Simulation summary

* amorphous HfO₂ with 6.7 OH per 100 Å² of surface, tetrakis(dimethylamido)hafnium adsorbed on a full inhibitor layer of (3-aminopropyl)triethoxysilane (bound by APTES + H* → SiC7H18NO2* + C2H6O; 1.7 per nm²), 1.19 nm² surface unit cell: rev-vdW-DF2//r2SCAN+rVV10 (remark: not checked against measurements; one patch of a glass that a learned potential made) molecular adsorption energy (negative if bound) -0.79 eV
* pristine W(110), HfCl4 adsorbed on a full inhibitor layer of aniline (bound by aniline → C6H6N* + ½ H2; 2.7 per nm²), less one molecule per cell,, 1.48 nm² surface unit cell: rev-vdW-DF2//r2SCAN+rVV10 (remark: not checked against measurements) molecular adsorption energy (negative if bound) -2.31 eV
* amorphous SiO₂ with 4.1 OH per 100 Å² of surface, Co(CO)3(NO) adsorbed on a full inhibitor layer of (dimethylamino)trimethylsilane (bound by SiMe3(NMe2) + H* → SiC3H9* + C2H7N; 2.8 per nm²), 1.45 nm² surface unit cell: optB88-vdW//r2SCAN+rVV10 (remark: not checked against measurements; one patch of a glass that a learned potential made; the slab has a lower form) molecular adsorption energy (negative if bound) -0.64 eV
* bare TiN(100), H2 adsorbed on a full inhibitor layer of CF3COOH (bound by CF3COOH → C2O2F3* + ½ H2; 5.6 per nm²), 1.78 nm² cell: RPBE//r2SCAN+rVV10 (remark: r2SCAN+rVV10 missed its lab check on layers' densities and losses) molecular adsorption energy (negative if bound) 0.00 eV
* pristine Ru(0001), bis(cyclopentadienyl)dimethylhafnium adsorbed on a full inhibitor layer of bis(dimethylamino)dimethylsilane (bound by SiMe2(NMe2)2 → SiC6H17N2* + ½ H2; 1.9 per nm²), 1.57 nm² surface unit cell: r2SCAN+rVV10 (remark: not checked against measurements) molecular adsorption energy (negative if bound) -0.68 eV